First-principles data

formula & space group & theory & field gradient Vzz (K) [×10²¹ V/m²] & field gradient's asymmetry (K) & quadrupole coupling size (K) [MHz] & highest NQR line (K) [MHz] & field gradient Vzz (Na) [×10²¹ V/m²] & field gradient's asymmetry (Na) \\
\hline
CuKNa$_{4}$O$_{2}$Se & No. 123 & r2SCAN meta-GGA & -2.32 & 0.00 & 3.39 & 1.69 & -2.77 & 0.11 \\